Computed values

compound & system & method & remark & log10 of the net rate per site in s⁻¹ at 150 °C, ignoring competing reactions & log10 of the net rate per site in s⁻¹ at 250 °C, ignoring competing reactions & log10 of the net rate per site in s⁻¹ at 350 °C, ignoring competing reactions & log10 of the net rate per site in s⁻¹ at 450 °C, ignoring competing reactions \\
\hline
methylated amorphous SiO2 (a model of SiOCH), with 2.8 Si-CH3 and 1.4 OH per nm² & reaction O-H* + Si(NCO)4 → O-Si(NCO)3* + HNCO, 1.45 nm² cell, gas at 10 Pa & transition-state theory on ωB97M-V//r²SCAN+rVV10 & r2SCAN+rVV10 missed its lab check on sticking probabilities; one patch of a glass that a learned potential made; the slab may have a lower form & -9.6 & -8.3 & -7.4 & -6.8 \\